Formula, Case, Functional, Remark, Result
α-cristobalite SiO2(101) terminated by 4.9 non-geminal single silanol groups per nm², "reaction O-Ta(NMe2)4* + O3 → O-Ta(NMe2)3(NMeCH2-OOOH)* (oxidant's insertion; following O-H* + Ta(NMe2)5 → O-Ta(NMe2)4* + HNMe2; the grafted Ta is bonded to one O of the surface), 1.63 nm² simulation cell", transition-state theory on r2SCAN+rVV10, not checked against measurements; a higher saddle may lie on the way; a spin crossing wasn't calculated; an electron probably moves on adsorption; one determinant describes ozone poorly; the surface has already gained unpaired spins, log10 of the rate constant in s⁻¹ from the adsorbed state at 100 °C 3.9; log10 of the rate constant in s⁻¹ from the adsorbed state at 200 °C 5.6; log10 of the rate constant in s⁻¹ from the adsorbed state at 300 °C 6.7; log10 of the rate constant in s⁻¹ from the adsorbed state at 400 °C 7.4
otherwise adsorbate-free InN(10-10) surface, "reaction OH* → O* + H* (decomposition of an adsorbed fragment; the group's H moves to a surface N atom that is three or more bonds from its site, and its O atom bonds to a surface In atom that is two bonds from its site) at two bonded surface atoms (In-OH and N-H), 1.61 nm² simulation cell", transition-state theory on HSE06-D3(BJ)//r2SCAN+rVV10, r2SCAN+rVV10 missed its lab check on barriers, log10 of the rate constant in s⁻¹ at 400 °C 4.2; log10 of the rate constant in s⁻¹ at 550 °C 5.6; log10 of the rate constant in s⁻¹ at 700 °C 6.6
H-terminated Si(100)-(2×1) with one H per dimer atom, "reaction Si-H* + PCl3 → Si-PCl2* + HCl (ligand exchange on a hydrogen-ended surface), computational cell spanning 1.18 nm^2", transition-state theory on HSE06-D3(BJ)//r2SCAN+rVV10 with a CCSD(T) cluster correction, not checked against measurements; a lower path may exist, log10 of the rate constant (s⁻¹) for reaction from the adsorbed state at 300 °C -7.0; log10 of the rate constant (s⁻¹) for reaction from the adsorbed state at 400 °C -4.0
hydroxylated anatase TiO2(001) with 4.7 terminal OH/nm², "reaction O-H* + ZrCl4 → O-ZrCl3* + HCl (first ligand exchange), 1.28 nm² simulation cell", transition-state theory on rev-vdW-DF2//r2SCAN+rVV10, r2SCAN+rVV10 missed its lab check on barriers, log10 of the rate constant in s⁻¹ from the adsorbed state at 400 °C 8.4
β-Si3N4(0001) with 6.0 NH2 and 6.0 NH per nm², "reaction N-H* + N-Al(NH2)2* → (N)2Al(NH2)* + NH3 (condensation; following N-H* + AlMe3 → N-AlMe2* + CH4 and then N-AlMe2* + NH3 → N-AlMe(NH2)* + CH4 and then N-AlMe(NH2)* + NH3 → N-Al(NH2)2* + CH4; the grafted Al is bonded to one N and two NH2 of the surface), 1.50 nm² cell", transition-state theory on rev-vdW-DF2//r2SCAN+rVV10, not checked against measurements; the products lie above the transition state, log₁₀(k/s⁻¹) for barrier crossing at 100 °C 7.1; log₁₀(k/s⁻¹) for barrier crossing at 200 °C 8.3; log₁₀(k/s⁻¹) for barrier crossing at 300 °C 9.1; log₁₀(k/s⁻¹) for barrier crossing at 400 °C 9.7
bare InP(110) surface, "reaction AlMe3 → AlMe2* + Me* (dissociative adsorption), 1.47 nm² simulation cell", transition-state theory on HSE06-D3(BJ)//r2SCAN+rVV10, r2SCAN+rVV10 missed its lab check on barriers, log10 of the rate constant in s⁻¹ from the adsorbed state at 100 °C 7.5; log10 of the rate constant in s⁻¹ from the adsorbed state at 200 °C 8.7; log10 of the rate constant in s⁻¹ from the adsorbed state at 300 °C 9.5; log10 of the rate constant in s⁻¹ from the adsorbed state at 400 °C 10.1
"Rh(111) surface, no adsorbates or surface termination groups", "reaction Cl* + SiMe3* → SiMe3Cl (ligand's removal by a reducing agent's fragment; following SiMe3Cl → SiMe3* + Cl*; the grafted Si is bonded to one Rh of the surface), 0.99 nm² simulation cell", transition-state theory on rev-vdW-DF2//r2SCAN+rVV10, not checked against measurements; its electronic state is in doubt; r2SCAN+rVV10's magnetism here may be an artefact, log10 of the rate constant in s⁻¹ at 100 °C -8.5; log10 of the rate constant in s⁻¹ at 200 °C -4.0; log10 of the rate constant in s⁻¹ at 300 °C -1.1; log10 of the rate constant in s⁻¹ at 400 °C 1.0
bare ZrO2(-111) slab of the monoclinic polymorph, "reaction TiCl3* → TiCl2* + Cl* (further dissociation; following TiCl4 → TiCl3* + Cl*; the grafted Ti is bonded to two O of the surface), 1.33 nm² simulation cell", transition-state theory on HSE06-D3(BJ)//r2SCAN+rVV10, not checked against measurements, log10 of the rate constant in s⁻¹ at 100 °C 11.5; log10 of the rate constant in s⁻¹ at 200 °C 11.7; log10 of the rate constant in s⁻¹ at 300 °C 11.8; log10 of the rate constant in s⁻¹ at 400 °C 11.9
"fluorinated α-Al2O3(0001), with 10.2 F per nm²", "ligand transfer F* + Al(C2H5)3 → C2H5* + AlF(C2H5)2, which hands C2H5 to a top Al atom (originally bonded to 2 O and 2 F), 1.37 nm² cell", transition-state theory on ωB97M-V//r2SCAN+rVV10, r2SCAN+rVV10 missed its lab check on barriers; a higher saddle may lie on the way; the products lie above the transition state; the starting site has a lower form, log10 of the rate constant (s⁻¹) from the adsorbed state at 150 °C 11.9; log10 of the rate constant (s⁻¹) from the adsorbed state at 250 °C 12.1
adsorbate-free GaN(10-10), "reaction PH3(g) → PH2* + H* (dissociative adsorption; PH2 goes to the Ga atom and H to the N atom) at two top atoms that face each other across a trough (bare Ga and bare N), 1.32 nm² simulation cell", transition-state theory on HSE06-D3(BJ)//r2SCAN+rVV10, r2SCAN+rVV10 missed its lab check on barriers, log10 of the rate constant in s⁻¹ from the adsorbed state at 700 °C 12.0; log10 of the rate constant in s⁻¹ from the adsorbed state at 900 °C 12.2; log10 of the rate constant in s⁻¹ from the adsorbed state at 1100 °C 12.3
clean Ge(001)-(2×1) apart from the reaction site, "reaction SnH2* → SnH* + H* (decomposition of an adsorbed fragment; the group's H moves to a surface Ge atom that is bonded to its site) bridging neighbouring atoms of two dimers in one row (Ge and Ge), 2.56 nm² simulation cell", transition-state theory on RPBE//r2SCAN+rVV10, "r2SCAN+rVV10 missed its lab check on barriers; a state with two lone dangling bonds may have a lower, spin-polarized form; the surface rearranged as it relaxed", log10 of the rate constant in s⁻¹ at 300 °C 7.4; log10 of the rate constant in s⁻¹ at 400 °C 8.2; log10 of the rate constant in s⁻¹ at 500 °C 8.7
"hydroxylated rutile SnO2(110) (4.7 terminal OH nm⁻², 4.7 bridging OH nm⁻²)", "reaction OH* + HCOOH → O2CH* + H2O (surface group's replacement), 1.29 nm² simulation cell", transition-state theory on ωB97M-V//r2SCAN+rVV10, not checked against measurements; sensitive to the slab's thickness, log10 of the rate constant in s⁻¹ from the adsorbed state at 300 °C 2.4; log10 of the rate constant in s⁻¹ from the adsorbed state at 400 °C 3.9